First-principles data

Sr3Zn3BiAs2H3 (R3) / LDA+U (remark: doubtful) / electron band mass 0.25 m_e
Lu4Se3O4 (Amm2) / r²SCAN+D3(BJ)-ATM / electron band mass 0.13 m_e
CaCd2ZnTe4 (R3m) / HISS / electron band mass 0.14 m_e
RhGaBr6 (C2) / N12 (remark: doubtful) / electron band mass 3.36 m_e
Cs3TaTe2Po2 (Fmm2) / r²SCAN / electron band mass 0.92 m_e
In4Si3GeO14 (P1) / r²SCAN (remark: doubtful: the cell isn't fully relaxed) / electron band mass 0.35 m_e
Ba2MgSe3 (Immm) / LAK / electron band mass 0.45 m_e
Cs2Ta2TeSSe4 (P1) / HSE06 / electron band mass 1.19 m_e
ScGe2NbO6 (Amm2) / LDA (remark: doubtful) / electron band mass 0.55 m_e
RbK2Ag3Sb2 (R-3m) / r²SCAN / electron band mass 0.28 m_e
CdPbSnS3 (Pmn21) / HSE06 / electron band mass 0.35 m_e
TiGeN2O (Cc) / PBEsol (remark: doubtful) / electron band mass 2.09 m_e
NaAgAl2S2Te2 (C2) / r²SCAN / electron band mass 0.24 m_e
LiTaO2 (P63/mmc) / r²SCAN (remark: doubtful) / electron band mass 1.63 m_e
PZT 50/50 (Cm) / LDA / electron band mass 0.64 m_e
SrLa2Te2F4 (I4/mmm) / r²SCAN+D3(BJ) / electron band mass 0.48 m_e